DFT results

| compound | space group | system | measured | functional | result |
|---|---|---|---|---|---|
| Al₃SbSe₄ | P2₁/m | - | - | DD-r2SCANH with spin-orbit coupling | smallest vertical gap relative to the band gap Eg, both from DD-r2SCANH 0.59 eV |
| Ca₂ScSbO₆ | R3 | - | - | r2SCANh | computed min. direct gap 5.77 eV; computed E_gap with SO coupling 5.77 eV; calculated density 4.64 g/cm^3; energy relative to the most stable decomposition products 24 meV atom⁻¹ |
| YAlO₃ | Imma | - | YAlO3 (orthorhombic perovskite, Pnma): density 5.35 g/cm³ | r2SCAN | calculated density 5.38 g/cm^3; E_coh per atom 6.86 eV atom⁻¹ |
| Au₆SeS₃ | P1 | compare: mixture | - | RPBE | volume calculated with the RPBE functional 27.98 Å³ per atom; formation energy computed using the RPBE functional -0.111 eV atom⁻¹ |
| Sr₂SeCl₂ | P3̄m1 | - | - | PBE | computed band gap 3.53 eV |
| YBr3 | P63/mmc | - | - | HSE06 | computed band gap 4.35 eV |
| CuCl₂ | C2/c | - | CuCl2 (C2/m): density 3.386 g/cm³ (anhydrous) | r2SCAN+rVV10 | calculated density 3.67 g/cm^3 |
| Ti₅CuSn₃ | P6₃/mcm | - | - | PBE | calculated density 6.74 g/cm^3; energy relative to the most stable decomposition products -34 meV atom⁻¹; E_coh per atom 4.73 eV atom⁻¹; Fermi-level density of states 1.06 per eV per atom |
| Ba₂Mn₂O₅ | Cmcm | - | - | r2SCAN+U | formation energy per atom -2.52 eV atom⁻¹ |
| Li₂Ni₃MnO₈ | R3̄m | - | - | r2SCAN | largest atomic magnetic moment 2.48 μB; magnetization 0.26 T; absolute DOS spin polarization at EF 64 %; energy by which FM order is favored over the best competing order -17.6 meV per magnetic atom |
| Na₂Si₅B₅₀O₁₈ | P1 | - | - | r2SCAN+rVV10 | bulk modulus B 119 GPa |
| double perovskite Ca₂GaTaO₆ | - | - | - | r2SCAN | calculated density 6.18 g/cm^3; energy relative to the most stable decomposition products -18 meV atom⁻¹; E_coh per atom 6.25 eV atom⁻¹ |
| Cr₄GeS₈ | F4̄3m | - | - | r2SCAN | calculated density 3.71 g/cm^3; energy relative to the most stable decomposition products 19 meV atom⁻¹; E_coh per atom 4.07 eV atom⁻¹ |
| XA-type Ti₂MnAl | - | double counting: fixed, kelvin: 600 | - | PBEsol+DMFT at 600 K with a fixed double counting | spectral weight on magnetic ions normalised to the total at the poorer edge of the DMFT energy gap, assigned 0 if there is no gap or a broad band sets it 0.0 % |
| Sr₃Sn₅ | Cmcm | - | - | PBE | magnetization M 0.00 Bohr magnetons per atom |
| WCl₆ | Cm | - | - | an optimally tuned hybrid with spin-orbit coupling | computed band gap 3.18 eV |